We ran r2SCAN meta-GGA on BaCaAuZn [Amm2] and found that its interband ε2 at 0.5 eV is 68, its interband ε2 at 0.75 eV is 53, its interband ε2 at 1 eV is 33, its interband ε2 at 1.25 eV is 20, its interband ε2 at 1.5 eV is 13 and its interband ε2 at 2 eV is 9.4.